DFT results

## RuCuAg2O4 (space group P2/m), u: 8.5, double counting: following, kelvin: 600
r2SCAN+DMFT at 600 K with U = 8.5 eV results
relative DMFT spectral weight of the magnetic ions at the poorer gap edge (taken as 0 for no gap or a gap set by a wide band): 61 %